Computed values

Crystal	Symmetry	Case	Functional	Remark	Result
tetragonal NiCu6Al	P4/mmm	-	PBEsol	-	density of states within about 0.2 eV of the Fermi level 0.418 states/eV per atom; shear modulus (Hill average) 63.17 GPa; Young's modulus (Hill average) 168.3 GPa; elastic constant C11 210.9 GPa; elastic constant C12 145.4 GPa; elastic constant C13 146.3 GPa
rhombohedral RhCo	R-3m	-	PBEsol	-	density of states within about 0.2 eV of the Fermi level 1.548 states/eV per atom; mean Fermi velocity 3.534 10⁵ m/s; spin polarisation near the Fermi level -15.93 %; largest spin moment on one atom 1.724 μB; energy relative to the C2/m structure 13.71 meV/atom
monoclinic HgAsP	C2	-3.6% uniaxial deformation along [010]	HSEsol	-	density of states within about 0.2 eV of the Fermi level 0.164 states/eV per atom
MnVSe3	P21/m	+0.75% biaxial strain in the (001) plane	HSE06	-	density of states within about 0.2 eV of the Fermi level 0.102 states/eV per atom; largest spin moment on one atom 4.037 μB
γ-titanium aluminide	-	-0.5% uniaxial deformation along [001]	SCAN+rVV10	-	density of states within about 0.2 eV of the Fermi level 0.762 states/eV per atom; mean Fermi velocity 4.158 10⁵ m/s; energy relative to the unstrained cell 0.212 meV/atom; uniaxial stress, positive in tension -0.874 GPa
hexagonal Ru3Ge	P63/mmc	lattice fixed to that of Fe3Ge	r²SCAN	-	density of states within about 0.2 eV of the Fermi level 1.410 states/eV per atom
tetragonal Sc4ZrAg	P4/mmm	+2.4% equibiaxial strain in (001), other strain components zero	r²SCAN	-	density of states within about 0.2 eV of the Fermi level 1.405 states/eV per atom; energy relative to the unstrained cell 11.07 meV/atom; mean in-plane stress, positive in tension 3.055 GPa
NbCoSe2	P-4m2	+2.4% biaxial strain in the (001) plane	rVV10	-	density of states within about 0.2 eV of the Fermi level 0.798 states/eV per atom; mean Fermi velocity 1.602 10⁵ m/s; spin polarisation near the Fermi level -0.55 %; largest spin moment on one atom 0.808 μB; magnetocrystalline anisotropy per volume (positive for an easy axis) -0.293 MJ/m³; orbital moment of the most magnetic element 0.033 μB
Rh3PtCu4	P2/m	at 12 GPa	PBEsol+SOC	-	density of states within about 0.2 eV of the Fermi level 0.861 states/eV per atom
fluorite-type PtSn2	-	under biaxial strain of +1.5% in the (111) plane	optB88-vdW	-	density of states within about 0.2 eV of the Fermi level 0.391 states/eV per atom; mean Fermi velocity 8.612 10⁵ m/s; energy relative to the unstrained cell 3.499 meV/atom; mean in-plane stress, positive in tension 1.496 GPa
monoclinic LaTlInAsSe4	P2/m	-	PBEsol	-	density of states within about 0.2 eV of the Fermi level 0.102 states/eV per atom
CsCl-type MgLa	-	-	r²SCAN	-	density of states within about 0.2 eV of the Fermi level 1.013 states/eV per atom; mean Fermi velocity 3.489 10⁵ m/s; shear modulus (Hill average) 20.26 GPa; Young's modulus (Hill average) 50.78 GPa; elastic constant C11 44.91 GPa; elastic constant C12 28.96 GPa
hexagonal Hf3IrAu2Al3	P-62m	-	vdW-DF-C09	-	density of states within about 0.2 eV of the Fermi level 0.510 states/eV per atom
NbRu2Ni	P4/mmm	-	BEEF-vdW	-	density of states within about 0.2 eV of the Fermi level 0.873 states/eV per atom; mean Fermi velocity 4.143 10⁵ m/s
monoclinic Ga4NAs3	Cm	+1.5% shear deformation between [010] and [100]	LDA	-	density of states within about 0.2 eV of the Fermi level 0.052 states/eV per atom
orthorhombic BaNiSn2	Cmcm	-	LDA	-	density of states within about 0.2 eV of the Fermi level 0.585 states/eV per atom
Cu2MoCl6	R-3	+0.75% biaxial strain in the (0001) plane	r²SCAN+D3(BJ)	-	density of states within about 0.2 eV of the Fermi level 0.503 states/eV per atom; spin polarisation near the Fermi level 99.95 %; largest spin moment on one atom 2.040 μB; energy relative to the unstrained cell 0.323 meV/atom; mean in-plane stress, positive in tension 0.489 GPa
cubic Mg3Pd3P4	P-43m	lattice fixed to that of Mg3Cu3P4	r²SCAN+rVV10	doubtful	density of states within about 0.2 eV of the Fermi level 0.430 states/eV per atom
tetragonal Ti7Sn	I4/mmm	-	PBEsol	-	density of states within about 0.2 eV of the Fermi level 1.451 states/eV per atom; spin polarisation near the Fermi level -1.74 %; shear modulus (Hill average) 25.21 GPa; Young's modulus (Hill average) 70.33 GPa; elastic constant C11 151.8 GPa; elastic constant C12 79.25 GPa
rhombohedral MoCo3Si4	R3	under biaxial strain of +1.5% in the (10-10) plane	r²SCAN	-	density of states within about 0.2 eV of the Fermi level 0.700 states/eV per atom; energy relative to the unstrained cell 5.953 meV/atom; mean in-plane stress, positive in tension 5.383 GPa
monoclinic Y4AuAsSe2	P2/m	[010] axis strained by +1.6%, remaining dimensions unchanged	r²SCAN	-	density of states within about 0.2 eV of the Fermi level 0.555 states/eV per atom; energy relative to the unstrained cell 2.455 meV/atom; uniaxial stress, positive in tension 1.993 GPa
Ag5Au2	C2/m	+1% biaxial strain in the (100) plane	SCAN+rVV10	-	density of states within about 0.2 eV of the Fermi level 0.262 states/eV per atom
rhombohedral MnTiH6	R-3m	-	PBEsol	-	density of states within about 0.2 eV of the Fermi level 0.300 states/eV per atom; spin polarisation near the Fermi level -41.59 %; largest spin moment on one atom 1.509 μB
AlB2-type zirconium diboride	P6/mmm	-1% uniaxial deformation along [0001]	LDA	-	density of states within about 0.2 eV of the Fermi level 0.109 states/eV per atom; energy relative to the unstrained cell 1.459 meV/atom; uniaxial stress, positive in tension -4.306 GPa
trigonal TaTi2Se4Te2	P3m1	-	rev-vdW-DF2	doubtful: the average over energy may be far from the value at the Fermi level itself, and can even change the other way	density of states within about 0.2 eV of the Fermi level 0.833 states/eV per atom
PdIn2	I4/mcm	-	optB88-vdW	doubtful	density of states within about 0.2 eV of the Fermi level 0.378 states/eV per atom
rhombohedral Mg2Be2ZnTe5	R3m	at 0.5 GPa	HSE06	-	density of states within about 0.2 eV of the Fermi level 0.144 states/eV per atom
rhombohedral Mg2HfAu2Ga2	R-3m	-	PBEsol	-	density of states within about 0.2 eV of the Fermi level 0.383 states/eV per atom
rhombohedral Ti3NiS6	R-3	-	AM05	-	density of states within about 0.2 eV of the Fermi level 0.361 states/eV per atom
PtZr2Se3Te2S	Cm	-	LDA	-	density of states within about 0.2 eV of the Fermi level 0.335 states/eV per atom
HfTiNbSn	P4mm	-	HSE06	-	density of states within about 0.2 eV of the Fermi level 0.453 states/eV per atom; mean Fermi velocity 5.083 10⁵ m/s; shear modulus (Hill average) 58.16 GPa; Young's modulus (Hill average) 152.1 GPa; elastic constant C11 180.5 GPa; elastic constant C12 119.7 GPa
A15 V3Sn	-	-3.6% uniaxial deformation along [111]	HSE06	-	density of states within about 0.2 eV of the Fermi level 0.828 states/eV per atom; energy relative to the unstrained cell 3.230 meV/atom; uniaxial stress, positive in tension -2.386 GPa